Task: estimate the HSE06 on r2SCAN+rVV10 geometries result for t-phase HfO2 (P42/nmc) with 6.25% La (cation-site basis) and 1.56% compensating O vacancies (O-site basis) (clamped to the polar phase's (111) plane at +1% biaxial strain, in its own lowest orientation, one quasi-random Hf30La2O63 cell) (remark: not checked against measurements; the tetragonal cell is distorted, and is tetragonal only on average).
Answer: offset of the highest occupied level from that of the polar Pca2_1 film, aligned at the anions -0.06 eV and conduction band minimum relative to that of the polar Pca21 film (aligned at the anions) 0.83 eV

Task: estimate the HSE06 on r2SCAN+rVV10 geometries result for monoclinic (P21/c) Hf0.5Zr0.5O2 with Ba on 3.12% of the cation sites and compensating vacancies on 1.56% of the O sites (clamped to the polar phase's (001) plane at +1% biaxial strain, in its own lowest orientation, one quasi-random Zr16Hf15BaO63 cell) (remark: not checked against measurements).
Answer: offset of the highest occupied level from that of the polar Pca2_1 film, aligned at the anions 0.00 eV and conduction band minimum relative to that of the polar Pca21 film (aligned at the anions) 0.06 eV

Q: What does HSE06 on r2SCAN+rVV10 geometries give for Gd-doped antipolar orthorhombic Pbca HfO2 with 6.25% Gd on the cation sites and 1.56% charge-compensating O vacancies on the O sites (clamped to the polar phase's (001) plane at 0% biaxial strain, in its own lowest orientation, one quasi-random Hf30Gd2O63 cell) (remark: not checked against measurements; 4f levels left out)?
A: The offset of the highest occupied level from that of the polar Pca2_1 film, aligned at the anions is -0.11 eV and the conduction band minimum relative to that of the polar Pca21 film (aligned at the anions) is 0.59 eV.

Q: What does HSE06 on r2SCAN+rVV10 geometries give for Hf0.5Zr0.5O2 in space group Pca2₁ (No. 29) (clamped to the polar phase's (101) plane at 0% biaxial strain, in its own lowest orientation, one quasi-random Hf16Zr16O64 cell) (remark: not checked against measurements)?
A: The offset of the highest occupied level from that of the polar Pca2_1 film, aligned at the anions is 0.00 eV and the conduction band minimum relative to that of the polar Pca21 film (aligned at the anions) is 0.00 eV.